S on Si's site near the interface of pseudomorphic Si0.75Ge0.25 on Si(001), 2.1 Å into the Si0.75Ge0.25 from interface 1, site bonded to 4 Si by hybrid DFT (HSE06) (remark: one site in one model; shallow levels aren't counted) -> equilibrium trap charge state with the Fermi level at Ev of Si0.75Ge0.25 2 e, stable charge q at the Si0.75Ge0.25 conduction-band edge Fermi level position 0.00 e